Calculated properties

At the r2SCAN+SOC level, YInF6 (P4/mmm, No. 123) (+1.5% (110) biaxial strain) shows an average electron effective mass of 0.59 m_e.
At the LDA level, cubic spinel zinc indate (+1% [111] uniaxial strain) shows an average electron effective mass of 0.16 m_e.